Calculated properties

At the DFT (r2SCAN) level, the (11-20) surface of NiFe (R-3m) (5.0 Å film) (remark: doubtful: it includes the strain energy of another functional's geometry) shows a surface energy of 2.31 J/m².
According to DFT-PBEsol, the (110) surface of IrCo2Ag (Pmmm) (8.5 Å film) has a surface energy of 1.90 J/m².